Calculated properties

crystal; symmetry; case; theory; result
AgPN₂; I-42d; -; HSEsol; computed band gap 3.4 eV
Hf₂NiPt; P2₁/m; non-spin-polarized; r²SCAN; formation energy -0.9 eV/atom
RbMgRu₄AlAs₃; I4/mmm; -; r²SCAN; computed band gap 0.0 eV
monoclinic Rb₂KYF₆; -; -; r²SCAN; "density 3.47 g/cm³; energy above competing phases -2 meV/atom; cohesive energy 4.75 eV/atom"